| compound | symmetry | system | theory | result |
|---|---|---|---|---|
| Al2GaAs3(100) surface | No. 31 | d_slab = 10.0 Å | TASK | VBM depth below vacuum 5.55 eV |
| ordered W0.5Mo0.5Al(110) surface | No. 99 | d_slab = 4.6 Å | HSE03+SOC | vacuum work function 4.50 eV |